{"compound": "YCu16In7Al8Se16S16", "space_group": "P1, no. 1", "method": "r2SCANh", "total magnetic moment per atom [μ_B/atom]": 0.00}
{"compound": "NbW2B4", "space_group": "Immm, no. 71", "system": "(015) facet", "method": "r²SCAN", "E_vac − E_F [eV]": 4.55}
{"compound": "Ce2Sn5", "space_group": "Cmmm, no. 65", "method": "r2SCAN+rVV10", "theoretical band gap [eV]": 0.00, "experiment": "band gap = 0 eV (a metal, no gap)"}
{"compound": "MgCd2ZnTe4", "space_group": "I-4, no. 82", "method": "HSE", "heat of formation [eV/atom]": -0.71}
{"compound": "ordered Mg0.0625Zn0.9375O", "space_group": "Cm, no. 8", "method": "r2SCANh", "calculated density [g/cc]": 5.57, "ΔE vs. competing phases [meV per atom]": 6}
{"compound": "ordered CdTe0.5Se0.5", "space_group": "P-4m2, no. 115", "system": "carriers: electrons", "method": "HSE06 with spin-orbit coupling where it matters, at 300 K", "electron density-of-states effective mass (HSE06) [m_0]": 0.10}
{"compound": "Bi2NiO6", "space_group": "P42/mnm, no. 136", "method": "HSE", "theoretical minimum direct energy gap [eV]": 0.78, "calculated density [g/cc]": 8.49, "ΔE vs. competing phases [meV per atom]": 72}
{"compound": "Sr3Lu4O9", "space_group": "R3, no. 146", "method": "HSE", "theoretical minimum direct energy gap [eV]": 5.00}